Computed values

Compound  Symmetry  Method  E_f [eV per atom]  expt.
Li3LaAt6  C2/m  r²SCAN+rVV10  -1.27  -
Li3Ni7TiO11  P1  r2SCAN meta-GGA  -1.68  -
CsAu2 intermetallic  Pmma  r²SCAN+rVV10  -0.23  -
B4O3N2  C2/c  r²SCAN+rVV10  -2.02  -
Nb2VGa2 intermetallic  P4/mbm  r²SCAN+rVV10  -0.36  -
Mg3W2Mo3N10  P63/mmc  r2SCAN meta-GGA  -0.85  -
TaReN2  P-6m2  GGA-PBEsol  -0.33  -
TiZn2In intermetallic  P4/mmm  r2SCAN meta-GGA  -0.23  -
cesium aluminum sulfide CsAlS2  C2/c  r2SCAN meta-GGA  -1.54  -
Fe2P-type Pd2Ge  -  r2SCAN meta-GGA  -0.52  -
sodium yttrium bismuth telluride NaY4BiTe4  R-3m  r2SCAN meta-GGA  -1.48  -
Cu2VTe2  P-3m1  HSE06+D3  -0.38  -
NiZn2  Cmmm  r2SCAN meta-GGA  -0.18  -
platinum aluminum oxide Pt3AlO6  P2_1/m  r2SCAN meta-GGA  -1.16  -
TlBi intermetallic  Pmma  r²SCAN+rVV10  0.01  -
radium nitride Ra2N  R-3m  optB86b-vdW  -0.38  -
Nb3Mo2Ru2Ga2 intermetallic  I4/mmm  GGA-PBEsol  -0.27  -
NaCoMnGeO6  P312  r2SCAN meta-GGA  -1.82  -
Ce2O2Se  I4/mmm  r2SCAN meta-GGA  -3.31  -
titanium niobium oxide TiNb3O6  P6_322  r2SCAN meta-GGA  -2.74  -
YB3O6  R3  HSE06 hybrid DFT  -2.80  -
CdSc8Hf3Zr4N16  R3m  r2SCAN meta-GGA  -1.96  -
GeAs2  Pmc2_1  r2SCAN meta-GGA  -0.06  -
In2SnTe  I-42d  r²SCAN+rVV10  -0.20  -
BN  Pm  HSE06 hybrid DFT  -1.30  BN (phase not stated): formation enthalpy = -254.4 kJ/mol, or -1.318 eV/atom (298 K)
PF3  I-43d  HSE06+D3  -2.43  -
Mo4BS8Cl3  P-6  r²SCAN+rVV10  -1.02  -
ErGa7 intermetallic  Fm-3m  r2SCAN meta-GGA  -0.15  -
K2SrBeI4Br2  Cmc21  r2SCAN meta-GGA  -1.60  -
Na2SeO4  Fddd  r²SCAN+rVV10  -1.53  formation enthalpy = -254 kcal/mol (291 K)
Ag5Mn4Ga5CrTe15  Cm  HSE06 hybrid DFT  -0.47  -
AcVO4  I41/a  r2SCAN meta-GGA  -3.30  -